First-principles data

When a P-site vacancy close to the Al<sub>2</sub>O<sub>3</sub>/InP(001) interface (In-terminated substrate) (2.0 Å deep in InP, measured from interface 1 (upper cation-terminated (001) face of InP against Al<sub>2</sub>O<sub>3</sub>), 4 In neighbours) is calculated with r2SCAN (remark: one site in one model; includes a wider rearrangement of the stack; not converged with the cell's size; a charge may be bound only by the small cell; the same calculation in HSE06 missed its lab check), the ε(0/-1) − E<sub>VBM</sub>, InP is 0.99 eV.